DFT results

Mg₃NiO₄ (space group #221), temperature: 300 by PBEsol => share of the heat-carrying phonons' scattering that is by four-phonon collisions at 300 K by the Boltzmann equation in PBEsol 9.2 %, free path beyond which half of the heat is carried at 300 K by the Boltzmann equation in PBEsol 147.9 nm
coloradoite (mercuric telluride), temperature: 300 by PBEsol => share of the heat-carrying phonons' scattering that is by four-phonon collisions at 300 K by the Boltzmann equation in PBEsol 65.0 %, free path beyond which half of the heat is carried at 300 K by the Boltzmann equation in PBEsol 89.6 nm
Ba₃Ga₃N₅ (space group #15), temperature: 300 by PBEsol => share of the heat-carrying phonons' scattering that is by four-phonon collisions at 300 K by the Boltzmann equation in PBEsol 11.0 %, free path beyond which half of the heat is carried at 300 K by the Boltzmann equation in PBEsol 9.6 nm
Hg3CdTe4 (space group P-43m), temperature: 300 by PBEsol => share of the heat-carrying phonons' scattering that is by four-phonon collisions at 300 K by the Boltzmann equation in PBEsol 46.3 %, free path beyond which half of the heat is carried at 300 K by the Boltzmann equation in PBEsol 49.9 nm
Ag2CdSnTe3Se (space group Cm), temperature: 300 by PBEsol => share of the heat-carrying phonons' scattering that is by four-phonon collisions at 300 K by the Boltzmann equation in PBEsol 28.7 %, free path beyond which half of the heat is carried at 300 K by the Boltzmann equation in PBEsol 72.2 nm
Al₂OV₃ (space group #213), temperature: 300 by PBEsol => share of the heat-carrying phonons' scattering that is by four-phonon collisions at 300 K by the Boltzmann equation in PBEsol 18.0 %, free path beyond which half of the heat is carried at 300 K by the Boltzmann equation in PBEsol 12.8 nm
Zr3AuS (space group Cmcm), temperature: 300 by PBEsol => share of the heat-carrying phonons' scattering that is by four-phonon collisions at 300 K by the Boltzmann equation in PBEsol 6.4 %, free path beyond which half of the heat is carried at 300 K by the Boltzmann equation in PBEsol 15.3 nm
nickel(II) arsenate (space group #64), temperature: 300, grain: 50 by PBEsol => share of the heat-carrying phonons' scattering that is by four-phonon collisions at 300 K by the Boltzmann equation in PBEsol 3.0 %, free path beyond which half of the heat is carried at 300 K by the Boltzmann equation in PBEsol 81.7 nm
Ag2In2Te3Se (space group C2), temperature: 300 by PBEsol => share of the heat-carrying phonons' scattering that is by four-phonon collisions at 300 K by the Boltzmann equation in PBEsol 26.2 %, free path beyond which half of the heat is carried at 300 K by the Boltzmann equation in PBEsol 117.9 nm
Ba2MnS3 (space group Pnma), temperature: 300 by PBEsol => share of the heat-carrying phonons' scattering that is by four-phonon collisions at 300 K by the Boltzmann equation in PBEsol 5.8 %, free path beyond which half of the heat is carried at 300 K by the Boltzmann equation in PBEsol 36.7 nm